Calculated properties

formula & symmetry & system & functional & result \\
\hline
Rb2TiClBr5 & I4mm & - & PET-OMAD-S (machine-learned potential) & elastic constant C44 9.44 GPa; Poisson's ratio (Hill average) 0.275; longitudinal speed of sound in a polycrystal 2.453 km/s; transverse speed of sound in a polycrystal 1.367 km/s; elastic Debye temperature 144.7 K \\
Pb4SnSeTe4 & I4/mmm & - & SevenNet-l3i5 (machine-learned potential) & elastic constant C44 11.88 GPa; Poisson's ratio (Hill average) 0.270; longitudinal speed of sound in a polycrystal 2.996 km/s; transverse speed of sound in a polycrystal 1.683 km/s; elastic Debye temperature 172.1 K \\
TiVInC & P63mc & - & SevenNet-0 (machine-learned potential) & elastic constant C44 53.21 GPa; Poisson's ratio (Hill average) 0.331; longitudinal speed of sound in a polycrystal 5.597 km/s; transverse speed of sound in a polycrystal 2.815 km/s; elastic Debye temperature 388.7 K \\
Nb5MoMn4 & P4/mmm & - & PET-OMat-S (machine-learned potential) & elastic constant C44 56.94 GPa; Poisson's ratio (Hill average) 0.333; longitudinal speed of sound in a polycrystal 6.007 km/s; transverse speed of sound in a polycrystal 3.008 km/s; elastic Debye temperature 407.1 K \\
LiScSe2 & P3m1 & - & PBEsol & elastic constant C44 -0.03 GPa \\
Ba2Mg4Cu2ZnCd & P4mm & - & PET-OMat-S (machine-learned potential) & elastic constant C44 19.11 GPa; Poisson's ratio (Hill average) 0.329; longitudinal speed of sound in a polycrystal 3.414 km/s; transverse speed of sound in a polycrystal 1.725 km/s; elastic Debye temperature 194.2 K \\
In2Al3BN6 & R3 & - & PET-OMat-S (machine-learned potential) & elastic constant C44 53.75 GPa; Poisson's ratio (Hill average) 0.274; longitudinal speed of sound in a polycrystal 7.333 km/s; transverse speed of sound in a polycrystal 4.090 km/s; elastic Debye temperature 594.0 K \\
RuCo6Ni & P4/mmm & - & SevenNet-0 (machine-learned potential) & elastic constant C44 71.39 GPa; Poisson's ratio (Hill average) 0.377; longitudinal speed of sound in a polycrystal 5.232 km/s; transverse speed of sound in a polycrystal 2.328 km/s; elastic Debye temperature 350.3 K \\
Ir2Cu4Al9 & P-3m1 & - & SevenNet-0 (machine-learned potential) & elastic constant C44 18.99 GPa; Poisson's ratio (Hill average) 0.420; longitudinal speed of sound in a polycrystal 4.747 km/s; transverse speed of sound in a polycrystal 1.760 km/s; elastic Debye temperature 239.2 K \\
Co3Pt4Cu5 & P3m1 & - & EAM (force field) & elastic constant C44 42.64 GPa; Poisson's ratio (Hill average) 0.368; longitudinal speed of sound in a polycrystal 4.033 km/s; transverse speed of sound in a polycrystal 1.842 km/s; elastic Debye temperature 264.6 K \\
Sr5Se4Te & I4/m & - & PET-OMat-S (machine-learned potential) & elastic constant C44 19.67 GPa; Poisson's ratio (Hill average) 0.238; longitudinal speed of sound in a polycrystal 4.042 km/s; transverse speed of sound in a polycrystal 2.369 km/s; elastic Debye temperature 244.7 K \\
Cu5PdNi2 & I4/mmm & - & EAM (force field) & elastic constant C44 71.17 GPa; Poisson's ratio (Hill average) 0.324; longitudinal speed of sound in a polycrystal 4.487 km/s; transverse speed of sound in a polycrystal 2.288 km/s; elastic Debye temperature 333.2 K \\
Eu2H3I & P-3m1 & - & PBEsol & elastic constant C44 29.05 GPa; largest spin moment on one atom 6.660 μB; Poisson's ratio (Hill average) 0.239; longitudinal speed of sound in a polycrystal 3.356 km/s; transverse speed of sound in a polycrystal 1.966 km/s; elastic Debye temperature 251.7 K \\
Ti2TlN & R3m & - & MACE-MPA-0 (machine-learned potential) & elastic constant C44 49.20 GPa; Poisson's ratio (Hill average) 0.284; longitudinal speed of sound in a polycrystal 5.234 km/s; transverse speed of sound in a polycrystal 2.872 km/s; elastic Debye temperature 387.1 K \\
Y3Rh2Au & P4/mmm & - & PET-OMat-S (machine-learned potential) & elastic constant C44 35.48 GPa; Poisson's ratio (Hill average) 0.334; longitudinal speed of sound in a polycrystal 4.102 km/s; transverse speed of sound in a polycrystal 2.049 km/s; elastic Debye temperature 247.2 K \\
Y4HfNi5 & P4/mmm & - & MACE-MPA-0 (machine-learned potential) & elastic constant C44 20.32 GPa; Poisson's ratio (Hill average) 0.347; longitudinal speed of sound in a polycrystal 4.115 km/s; transverse speed of sound in a polycrystal 1.991 km/s; elastic Debye temperature 249.7 K \\
CdCu8 & I4/mmm & - & SevenNet-l3i5 (machine-learned potential) & elastic constant C44 51.63 GPa; Poisson's ratio (Hill average) 0.396; longitudinal speed of sound in a polycrystal 4.538 km/s; transverse speed of sound in a polycrystal 1.885 km/s; elastic Debye temperature 270.9 K \\
SrAu4Bi4 & I4/m & - & PET-OMat-S (machine-learned potential) & elastic constant C44 2.97 GPa; Poisson's ratio (Hill average) 0.421; longitudinal speed of sound in a polycrystal 1.990 km/s; transverse speed of sound in a polycrystal 0.737 km/s; elastic Debye temperature 81.66 K \\
NbAu6Ni & P4/mmm & - & PET-OMat-S (machine-learned potential) & elastic constant C44 30.63 GPa; highest zone-centre vibration of the computed cell 157.4 cm⁻¹; Poisson's ratio (Hill average) 0.440 \\
La2Ir3CuZn4 & P-4m2 & - & PET-OMat-S (machine-learned potential) & elastic constant C44 21.44 GPa; Poisson's ratio (Hill average) 0.401; longitudinal speed of sound in a polycrystal 3.638 km/s; transverse speed of sound in a polycrystal 1.479 km/s; elastic Debye temperature 187.3 K \\
InGaNSb & P3m1 & - & SevenNet-l3i5 (machine-learned potential) & elastic constant C44 13.42 GPa; Poisson's ratio (Hill average) 0.379; longitudinal speed of sound in a polycrystal 3.579 km/s; transverse speed of sound in a polycrystal 1.583 km/s; elastic Debye temperature 187.8 K \\
Fe6AlSi & R-3m & - & PET-OMat-S (machine-learned potential) & elastic constant C44 63.24 GPa; Poisson's ratio (Hill average) 0.303; longitudinal speed of sound in a polycrystal 6.085 km/s; transverse speed of sound in a polycrystal 3.232 km/s; elastic Debye temperature 479.7 K \\
Fe5GaZn2 & P4/mmm & - & SevenNet-0 (machine-learned potential) & elastic constant C44 75.19 GPa; Poisson's ratio (Hill average) 0.356; longitudinal speed of sound in a polycrystal 5.311 km/s; transverse speed of sound in a polycrystal 2.508 km/s; elastic Debye temperature 361.4 K \\
MgMn5Se6 & P-62m & - & PET-OMat-S (machine-learned potential) & elastic constant C44 19.57 GPa; Poisson's ratio (Hill average) 0.379; longitudinal speed of sound in a polycrystal 3.976 km/s; transverse speed of sound in a polycrystal 1.758 km/s; elastic Debye temperature 203.6 K \\
Na2AlH5 & P4/mmm & - & PET-OMAD-S (machine-learned potential) & elastic constant C44 2.66 GPa; Poisson's ratio (Hill average) 0.337 \\
Ni3AuC & Pm-3m & constrained to the Ni3AuO lattice & r2SCAN & elastic constant C44 54.17 GPa; largest spin moment on one atom 0.294 μB; Poisson's ratio (Hill average) 0.352; longitudinal speed of sound in a polycrystal 5.091 km/s; transverse speed of sound in a polycrystal 2.435 km/s; elastic Debye temperature 363.3 K \\
Cd4Zn2S3Te3 & P3m1 & - & PBEsol & elastic constant C44 14.39 GPa; Poisson's ratio (Hill average) 0.348; longitudinal speed of sound in a polycrystal 3.782 km/s; transverse speed of sound in a polycrystal 1.826 km/s; elastic Debye temperature 203.1 K \\
VNi7 & P-6m2 & - & SevenNet-l3i5 (machine-learned potential) & elastic constant C44 59.04 GPa; Poisson's ratio (Hill average) 0.361; longitudinal speed of sound in a polycrystal 6.040 km/s; transverse speed of sound in a polycrystal 2.815 km/s; elastic Debye temperature 426.2 K \\
NbNiAs & P-62m & - & SevenNet-0 (machine-learned potential) & elastic constant C44 52.63 GPa; Poisson's ratio (Hill average) 0.390; longitudinal speed of sound in a polycrystal 5.431 km/s; transverse speed of sound in a polycrystal 2.305 km/s; elastic Debye temperature 318.8 K \\
BeCd5Se6 & P3m1 & - & SevenNet-l3i5 (machine-learned potential) & elastic constant C44 12.58 GPa; Poisson's ratio (Hill average) 0.385; longitudinal speed of sound in a polycrystal 3.466 km/s; transverse speed of sound in a polycrystal 1.501 km/s; elastic Debye temperature 166.3 K \\
Na3LiB4C4 & P-6m2 & - & PBEsol & elastic constant C44 43.07 GPa; Poisson's ratio (Hill average) 0.194 \\
Li3AgLu4S8 & P-3m1 & - & PET-OMat-S (machine-learned potential) & elastic constant C44 8.85 GPa; Poisson's ratio (Hill average) 0.322; longitudinal speed of sound in a polycrystal 3.807 km/s; transverse speed of sound in a polycrystal 1.953 km/s; elastic Debye temperature 239.3 K \\